We ran PET-OMat-S (machine-learned potential) on alpha-BiI (space group C2/m) (started as C2/m (form 2)) (remark: doubtful: it includes the strain energy of another functional's geometry) and found that its energy relative to the C2/m (form 1) phase is 4.43 meV atom⁻¹.